DFT results

Formula & Case & Theory & Remark & Stable charge state q at EF = EV (4H-SiC) [e] & Stable charge state at the CBM of 4H-SiC [e] \\
\hline
substitutional C on the Si site with added F near the SiO₂/4H-SiC{0001} interface & 0.8 Å from the SiO₂/4H-SiC(0001) Si-face interface (interface 1), on the 4H-SiC side & HISS & one site in one model; shallow levels aren't counted & 1 & 0.00 \\